Calculated properties

Task: estimate the DFT-r2SCAN result for Ca2AuO3 (Pmmm) (no spin).
Answer: atomic volume 14.6 Å³/atom

Task: estimate the HSE06+D3 result for In1 Te3 V1 (P21/m, no. 11) (remark: the magnetic order is undecided).
Answer: largest local moment 2.11 μ_B, saturation magnetisation μ_0M_s 0.17 T and energy change from FM to the most stable non-FM ordering 0.0 meV per magnetic atom

Task: estimate the DFT-r2SCAN result for Al1 Ba1 Ni1 Si2 (P-3m1, no. 164).
Answer: atomic volume 20.1 Å³/atom

Q: What does r2SCANh give for La2 Mg1 O6 Si1 (R-3, no. 148)?
A: The calculated VBM–CBM gap is 5.30 eV.

Q: What does r2SCAN+rVV10 give for Ca2PbSnTeSe3 (R3m)?
A: The net magnetic moment μ is 0.00 μB per atom.

Task: estimate the the RPA on formation and cohesion (on r2SCAN's orbitals) result for rock-salt LaSe (Fm-3m, no. 225).
Answer: E_f (RPA) -2.11 eV/atom
When it is measured, the formation enthalpy is -398.5 kJ/mol (298.15 K, derived from measured atomisation enthalpy, Knudsen effusion mass spectrometry).

Q: What does r2SCAN+rVV10 give for Bi3 Ni3 Ti2 (C2/m, no. 12)?
A: The atomic volume is 19.3 Å³/atom.

Task: estimate the r2SCAN+rVV10 result for the (2 1 0) surface plane of Be1 Hg1 Te2 (Pna21, no. 33).
Answer: surface energy γ 0.33 J/m^2

Q: What does r2SCAN+rVV10 give for Ag3 Br6 Lu1 (P2/c, no. 13)?
A: The atomic volume is 27.6 Å³/atom.

Task: estimate the r2SCAN+D4 result for rhombohedral MoS2.
Answer: modulus of elasticity in shear 38 GPa and elastic modulus 92 GPa
As measured, MoS2 (phase not stated) has a Young's modulus of 270 GPa (ultrathin 2D layer).

Task: estimate the r2SCAN, harmonic result for AlF3 (P6322).
Answer: minimum optical phonon frequency at q = 0 (r2SCAN, imaginary given as negative) 210 1/cm, frequency of the top phonon branch at Γ at the r2SCAN level, ignoring LO-TO splitting 643 1/cm, lowest r2SCAN phonon frequency at zone-boundary points q = G/2 (negative if imaginary) 115 1/cm, largest-magnitude imaginary frequency in the r2SCAN phonon spectrum (shown as negative, 0 if none) 0 1/cm, max. phonon freq. (r2SCAN) 786 1/cm and ⟨ωph⟩ (r2SCAN) 395 1/cm

Q: What does DFT-r2SCAN give for AgPdF3 (R-3c)?
A: The heat of formation is -1.33 eV/atom.

Q: What does r2SCAN+rVV10 give for YMoSe3 (C2/m)?
A: The largest local moment is 0.89 μ_B and the saturation magnetisation μ_0M_s is 0.00 T.

Task: estimate the DFT-r2SCAN result for Al2 Be1 O7 Y2 (P-421m, no. 113).
Answer: modulus of elasticity in shear 72 GPa and elastic modulus 184 GPa

Task: estimate the DFT-r2SCAN result for Ba3 N3 Y1 (P-3, no. 147).
Answer: heat of formation -0.85 eV/atom

Task: estimate the r2SCAN+U result for Be2 Cu3 O5 (P-4m2, no. 115).
Answer: largest local moment 0.65 μ_B, saturation magnetisation μ_0M_s 0.00 T and energy change from FM to the most stable non-FM ordering -22 meV per magnetic atom

Q: What does DFT-r2SCAN give for Al2 In1 Mn1 (P4/nmm, no. 129) (remark: the magnetic order is undecided)?
A: The largest local moment is 3.13 μ_B, the abs((N_↑ − N_↓)/(N_↑ + N_↓)) at EF is 4 % and the energy change from FM to the most stable non-FM ordering is -18 meV per magnetic atom.

Task: estimate the DFT-HSE06 result for Ge1 In1 O6 Sb1 (P312, no. 149).
Answer: calculated VBM–CBM gap 3.56 eV

Q: What does DFT-r2SCAN give for Y4Sc5Zr2Rh9B16 (R-3m)?
A: The heat of formation is -0.87 eV/atom.

Task: estimate the DFT-r2SCAN result for Ge2 Mn1 Pd1 (Pmc21, no. 26).
Answer: atomic volume 15.8 Å³/atom

Task: estimate the AFQMC on cohesion (against r2SCAN) result for HgCd2O3 (R-3m).
Answer: cohesive energy correction ΔE_coh from AFQMC -0.02 eV/atom

Q: What does DFT-r2SCAN give for Cu1 La1 N2 Sr1 (Cmce, no. 64)?
A: The net magnetic moment μ is 0.00 μB per atom.

Task: estimate the DFT-r2SCAN result for Cu2 K1 Ni2 S3 (Pmm2, no. 25).
Answer: atomic volume 16.8 Å³/atom

Q: What does DFT-r2SCAN give for Zr2MnCoSi2 (P21/m)?
A: The largest local moment is 3.24 μ_B, the saturation magnetisation μ_0M_s is 0.00 T, the abs((N_↑ − N_↓)/(N_↑ + N_↓)) at EF is 0.00 % and the energy change from FM to the most stable non-FM ordering is -29 meV per magnetic atom.

Q: What does r2SCAN+rVV10 give for Al1 Ga1 Ni2 S5 (R3m, no. 160)?
A: The largest local moment is 1.34 μ_B, the saturation magnetisation μ_0M_s is 0.00 T and the energy change from FM to the most stable non-FM ordering is -185 meV per magnetic atom.

Q: What does r2SCAN+U give for F2 O4 Ru2 V1 (Cmmm, no. 65)?
A: The heat of formation is -1.85 eV/atom.

Q: What does r2SCAN+rVV10 give for Au2 F6 O2 (P-1, no. 2)?
A: The atomic volume is 13.9 Å³/atom.

Task: estimate the DFT-r2SCAN result for LiCu2NbS4 (I-4).
Answer: bulk modulus B 28 GPa

Task: estimate the DFT-r2SCAN result for Cu2 O6 Ru1 (P1, no. 1).
Answer: atomic volume 11.6 Å³/atom

Task: estimate the r2SCAN+U+rVV10 result for Bi1 Fe3 O6 (P21/c, no. 14).
Answer: largest local moment 3.95 μ_B, saturation magnetisation μ_0M_s 0.00 T and energy change from FM to the most stable non-FM ordering -115 meV per magnetic atom

Task: estimate the DFT-r2SCAN result for Be1 Fe1 S2 (R3m, no. 160).
Answer: theoretical density 3.24 g/cm³, ΔE vs. competing phases 84 meV atom⁻¹ and atomisation energy per atom 4.39 eV/atom

Task: estimate the DFT-r2SCAN result for Ca2 Se4 Ti1 (P21, no. 4).
Answer: net magnetic moment μ 0.00 μB per atom